Simulation summary

Calculations on KMgLaN2 [P-4m2] (at 3 GPa) with GGA-PBE (remark: doubtful: the gap is so narrow that the bands may be inverted) yield a CBM effective mass of 0.31 m₀.
With GGA-PBE, we obtain for a sheet of WMoTe4 (+0.8% biaxial strain in its plane) a strain-induced change in total energy of 1.451 meV/atom and a mean in-plane stress (σ_xx + σ_yy)/2 (negative in compression) of 0.805 N/m.
Calculations on rock-salt ZrN [Fm-3m] with r²SCAN yield a DOS within ~0.2 eV of E_F of 0.326 states/eV per atom, an average Fermi velocity of 10.40 10⁵ m/s, an isotropic shear modulus μ (Hill approximation) of 157.3 GPa, an E_Hill of 393.8 GPa, an elastic modulus C11 of 562.0 GPa and an elastic modulus C12 of 115.5 GPa. Experimentally, ZrN (Fm-3m) has a shear modulus of 159 GPa (NaCl type), a Young's modulus of 500 GPa (cubic), a C11 of 471 GPa (rock salt) and a C12 of 88 GPa (rock salt).
With PBE+D3(BJ), we obtain for ordered Ge0.25Si0.75O2 [C2/m] a CBM effective mass of 0.45 m₀.
Calculations on LaB6 [Pm-3m] (at 2.5 GPa) with GGA-PBEsol yield a DOS within ~0.2 eV of E_F of 0.124 states/eV per atom.
With SevenNet-0 (machine-learned potential), we obtain for Ni2PtPd [C2/m] (-2% biaxial strain in the (001) plane) a mean atomic volume of 13.3 Å³ per atom.
Calculations on L10 NiFe [P4/mmm] (at 3 GPa) with EAM (force field) yield a lowest zone-centre optic mode frequency (negative when imaginary) of 387.8 cm^-1.
With TPSS, we obtain for AuIn2Sn2Sb [R3m] a computed band-gap energy of 0.00 eV.
Calculations on Ge2ZrSnO6 [R3m] with GGA-PBEsol yield a static k value of 15.7.
Calculations on ordered Ge0.5Si0.5O2 [P2_1] (-1% biaxial strain in the (001) plane) with GGA-PBEsol yield a strain-induced change in total energy of 0.420 meV/atom and an average in-plane stress (tensile positive) of -0.485 GPa.
With GGA-PBEsol, we obtain for In3GaAl2N6 [P3m1] (-1.2% biaxial strain in the (11-20) plane) an out-of-plane strain normal to (11-20) of 1.024 %.
With GGA-PBEsol, we obtain for BaLu2Zr [P-6m2] a DOS within ~0.2 eV of E_F of 1.190 states/eV per atom and an average Fermi velocity of 2.563 10⁵ m/s.
With LAK, we obtain for Ti2MoN3 [Immm] a DOS within ~0.2 eV of E_F of 0.408 states/eV per atom.
Calculations on ordered In0.5Al0.5P0.5As0.5 [Pmm2] (at 1 GPa) with SCAN yield a computed smallest valence-to-conduction band gap at the same k-point of 1.592 eV.
With GGA-PBEsol, we obtain for anti-CdI2-type Ag2O (+4.5% biaxial strain in the (0001) plane) a DOS within ~0.2 eV of E_F of 0.567 states/eV per atom, an average Fermi velocity of 4.127 10⁵ m/s, a strain-induced change in total energy of 11.46 meV/atom and an average in-plane stress (tensile positive) of 2.834 GPa.
With PBE+D3(BJ), we obtain for Sb2OSe2 [P4/nmm] a formation energy of -0.56 eV/atom.